Calculated properties

compound, symmetry, system, theory, remark, result
Cs3K2LiSb2, R-3m, -, r²SCAN+D4, -, volume 41.5 Å^3/atom
YHfRuIr, "I4/mmm, tetragonal", -, MACE-MPA-0 (machine-learned potential), -, volume 18.6 Å^3/atom
ZnSiN2, "P3m1, trigonal", under an applied pressure of 3 GPa, r2SCAN, -, lattice constant a 3.028 Å; cell parameter along the c axis 5.197 Å; D_calc 4.889 g/cm3; mean NN distance 1.770 Å; minimum first-shell distance around Zn 1.935 Å; maximum first-shell Zn–neighbour separation r_max 2.079 Å
Cu2Co, "P-3m1, trigonal", -, PBEsol+DMFT, -, highest long-lived on-site d-electron moment in the paramagnetic (PM) phase 1.044 μB; maximum short-time (τ = 0) d-shell moment 1.633 μB; mass enhancement factor 3.030
Hf4Al3, P6/mmm, -, r2SCAN, -, volume 19.0 Å^3/atom
KH2SI, "Pmma, orthorhombic", -, r2SCAN, -, directional harmonic mean hole mass ⟨1/mh*⟩⁻¹ 1.539 mₑ
KLaPbF6, P3, -, PBEsol, -, compression modulus 57 GPa
AuPd2Sn, "P4/mmm, tetragonal", -, PET-OMat-S (machine-learned potential), -, volume 17.3 Å^3/atom
Na2SrSnBr6, "R3, rhombohedral", -, vdW-DF, -, volume 35.5 Å^3/atom
BaHfN2, "I-42d, tetragonal", -, r2SCAN, -, directional harmonic mean hole mass ⟨1/mh*⟩⁻¹ 0.804 mₑ
Sc2CdGa, "Immm, orthorhombic", -, vdW-DF2, -, "near-Fermi-level density of states (DOS, window half-width ≈ 0.4 eV) 0.775 states/eV per atom"
SrCoF6, "R-3m, rhombohedral", "ε_[1-100] = +1.5%, uniaxial", PBEsol, doubtful, total energy per atom referenced to zero strain 0.408 meV per atom; uniaxial stress σ (positive in tension) 0.611 GPa